{"formula": "CH3CH2I(ads) → CH3CHI(ads) + H(ads) on Ru(0001) at a CH2CHCHCH2 precoverage of 2.0 nm⁻²", "case": "1.02 nm² of surface per periodic cell", "xc": "RPBE//rev-vdW-DF2", "remark": "any barrier to entering the layer is left out; only an estimate, as no saddle converged; further bonds break past the saddle; the top lies below the separated reactants or products", "transition-state energy relative to the gas-phase reactant [eV]": 0.73}
{"formula": "(CH3)2NNH2(ads) → CH3N(CH2)NH2(ads) + H(ads) on Mo(110) at a Cl precoverage of 8.0 nm⁻²", "case": "1.12 nm² of surface per periodic cell", "xc": "optB88-vdW//rev-vdW-DF2", "remark": "the same calculation in rev-vdW-DF2 missed its lab check on clean surfaces' barriers; the barrier may be too high, as the path starts above the reactants' lowest state", "transition-state energy relative to the gas-phase reactant [eV]": 0.56, "change in apparent activation energy relative to the clean surface, both measured from the gas phase [eV]": 1.78}
{"formula": "step NiCl2* → NiCl* + Cl* on Cl-precovered NiSi(111) (Ni/Si termination, 6.9 Cl nm⁻²)", "case": "1.16 nm² of surface per periodic cell", "xc": "rev-vdW-DF2", "remark": "this method missed its lab check on clean surfaces' barriers; the saddle has no imaginary mode on a rigid slab; the layer rearranges into a higher form than its reference, and a lower one may exist", "transition-state energy relative to the gas-phase reactant [eV]": -1.94, "change in apparent activation energy relative to the clean surface, both measured from the gas phase [eV]": 2.00}
{"formula": "conversion of adsorbed HCOOH to adsorbed COOH plus adsorbed hydrogen on Rh(211) covered beforehand by 1.7 hfac per nm²", "case": "1.78 nm² cell, hfac: hexafluoroacetylacetonate", "xc": "r2SCAN+rVV10//rev-vdW-DF2", "remark": "the same calculation in rev-vdW-DF2 missed its lab check on clean surfaces' barriers; the layer has a lower arrangement that the search missed; the search may have missed a lower arrangement of the layer; any barrier to entering the layer is left out; the saddle is mainly another motion than the bond's breaking; the slab's lower magnetic state isn't used", "transition-state energy relative to the gas-phase reactant [eV]": -0.87}
{"formula": "reaction Cu(dmap)2* → Cu(dmap)* + dmap* on Al-terminated θ-CuAl2(001) precovered with 2.7 C2H5 per nm²", "case": "1.83 nm² cell, dmap: 1-dimethylamino-2-propoxide", "xc": "r2SCAN+rVV10//rev-vdW-DF2", "remark": "the same calculation in rev-vdW-DF2 missed its lab check on clean surfaces' barriers; the saddle has no imaginary mode on a rigid slab; the surface itself rearranges", "transition-state energy relative to the gas-phase reactant [eV]": -5.08}
{"formula": "the reaction Ti(N(CH3)2)3(Cp)* → Ti(cyclo[CCHCHCHCH])(N(CH3)2)3* + H* on Si-terminated C54-TiSi2(111) precovered with 17.6 Ti per nm²", "case": "1.82 nm² cell", "xc": "rev-vdW-DF2", "remark": "this method missed its lab check on clean surfaces' barriers; the program warned about an electronic state", "transition-state energy relative to the gas-phase reactant [eV]": -3.42}
{"formula": "HCOOH(ads) → COOH(ads) + H(ads) on Ir(211) at a CO precoverage of 9.1 nm⁻²", "case": "1.09 nm² of surface per periodic cell", "xc": "RPBE//rev-vdW-DF2", "remark": "any barrier to entering the layer is left out", "transition-state energy relative to the gas-phase reactant [eV]": 1.44}
{"formula": "the reaction CoH(PF3)4* → CoH(PF3)3* + PF3* on Co/Si-terminated CoSi(100) precovered with 20.5 Co per nm²", "case": "1.56 nm² cell", "xc": "RPBE//rev-vdW-DF2", "remark": "may include the slab's own magnetism; the path may rise further; only an estimate, as no saddle converged; further bonds break past the saddle", "transition-state energy relative to the gas-phase reactant [eV]": 1.24}
{"formula": "Cl transfer to the surface (SiH3Cl* → SiH3* + Cl*) on the Si-terminated (112) slab of tetragonal WSi2 with a preadsorbed Br layer of 6.4 atoms nm⁻²", "case": "1.24 nm² of surface per periodic cell", "xc": "optB88-vdW//rev-vdW-DF2", "remark": "the same calculation in rev-vdW-DF2 missed its lab check on clean surfaces' barriers; the layer has a lower arrangement that the search missed; the surface itself rearranges; the layer rearranges into a higher form than its reference, and a lower one may exist", "transition-state energy relative to the gas-phase reactant [eV]": 1.36}
{"formula": "AlH(CH3)2* → Al(CH3)2* + H* on the Al-terminated Al3Ta(110) surface with 8.6 CH3O/nm² preadsorbed", "case": "1.4 nm² of surface per periodic cell", "xc": "r2SCAN+rVV10//rev-vdW-DF2", "remark": "the same calculation in rev-vdW-DF2 missed its lab check on clean surfaces' barriers; the layer has a lower arrangement that the search missed; the surface itself rearranges; the layer rearranges into a higher form than its reference, and a lower one may exist; the barrier may be too low, as DFT didn't follow the whole path; any barrier to entering the layer is left out", "transition-state energy relative to the gas-phase reactant [eV]": 0.08}
{"formula": "reaction MoH2Cp2* → MoH2(Cp)* + (Cp)* on Si-terminated tetragonal MoSi2(112) precovered with 19.4 Mo per nm²", "case": "1.65 nm² of surface per periodic cell", "xc": "optB88-vdW//rev-vdW-DF2", "remark": "the same calculation in rev-vdW-DF2 missed its lab check on clean surfaces' barriers; the surface itself rearranges; DFT didn't follow the whole path", "transition-state energy relative to the gas-phase reactant [eV]": -3.83}
{"formula": "reaction RhF6* → RhF5* + F* on Si-terminated MnP-type RhSi(011) (axes b < a < c) precovered with 10.1 F per nm²", "case": "1.58 nm² of surface per periodic cell", "xc": "r2SCAN+rVV10//rev-vdW-DF2", "remark": "the same calculation in rev-vdW-DF2 missed its lab check on clean surfaces' barriers; the layer has a lower arrangement that the search missed; the saddle has no imaginary mode on a rigid slab; a structure isn't fully relaxed; the surface itself rearranges; the layer rearranges into a higher form than its reference, and a lower one may exist; may include a further rebuilding of the surface; any barrier to entering the layer is left out", "transition-state energy relative to the gas-phase reactant [eV]": -6.44}
{"formula": "*AlCl3 → *AlCl2 + *Cl over Co(0001)", "xc": "optB88-vdW//rev-vdW-DF2", "remark": "the same calculation in rev-vdW-DF2 missed its lab check; it probably has a faster way to split; an earlier saddle may be higher; a reactant or product has no intact minimum", "transition-state energy relative to the gas-phase reactant [eV]": -1.79}
{"formula": "splitting of surface-bound SiH4 into adsorbed SiH3 and one hydrogen adatom on the silicon-terminated (110) face of Mo3Si precovered with 17.7 oxygen atoms per square nanometer", "case": "1.35 nm² of surface per periodic cell", "xc": "rev-vdW-DF2", "remark": "this method missed its lab check on clean surfaces' barriers; the layer has a lower arrangement that the search missed; the surface itself rearranges; the layer rearranges into a lower form than its reference; may include a further rebuilding of the surface; a reactant or product has no intact minimum", "transition-state energy relative to the gas-phase reactant [eV]": 1.48, "change in apparent activation energy relative to the clean surface, both measured from the gas phase [eV]": 2.68}
{"formula": "reaction Ni(tmeda)Cl2* → Ni(tmeda)Cl* + Cl* on Al/Ni-terminated NiAl(110) precovered with 21.9 Ni per nm²", "case": "1.64 nm² cell, tmeda: tetramethylethylenediamine", "xc": "optB88-vdW//rev-vdW-DF2", "remark": "the same calculation in rev-vdW-DF2 missed its lab check on clean surfaces' barriers; further bonds break past the saddle", "transition-state energy relative to the gas-phase reactant [eV]": -2.70, "change in apparent activation energy relative to the clean surface, both measured from the gas phase [eV]": -1.19}
{"formula": "reaction AlH3(N(CH3)3)* → AlH2(N(CH3)3)* + H* on Al/Co-terminated CoAl(110) precovered with 6.6 Cl per nm²", "case": "0.91 nm² of surface per periodic cell", "xc": "r2SCAN+rVV10//rev-vdW-DF2", "remark": "the same calculation in rev-vdW-DF2 missed its lab check on clean surfaces' barriers; the energy of spin polarization is rev-vdW-DF2's; the layer rearranges into a higher form than its reference, and a lower one may exist; the slab's lower magnetic state isn't used", "transition-state energy relative to the gas-phase reactant [eV]": -2.92, "change in apparent activation energy relative to the clean surface, both measured from the gas phase [eV]": 0.95}
{"formula": "splitting of surface-bound TiCl4 into adsorbed TiCl3 and one chlorine adatom on the aluminum-terminated (110) face of Al3Ti precovered with 17.1 hydrogen atoms per square nanometer", "case": "1.4 nm² of surface per periodic cell", "xc": "rev-vdW-DF2", "remark": "this method missed its lab check on clean surfaces' barriers; the search may have missed a lower arrangement of the layer", "transition-state energy relative to the gas-phase reactant [eV]": -1.14}
{"formula": "reaction Co(Me-amd)2* → Co(CH3NC(CH2)NCH3)(Me-amd)* + H* on Si-terminated CoSi2(111) precovered with 5.4 CH3 per nm²", "case": "1.49 nm² cell, Me-amd: N,N'-dimethylacetamidinate", "xc": "RPBE//rev-vdW-DF2", "remark": "the surface itself rearranges", "transition-state energy relative to the gas-phase reactant [eV]": 2.42, "change in apparent activation energy relative to the clean surface, both measured from the gas phase [eV]": 3.15}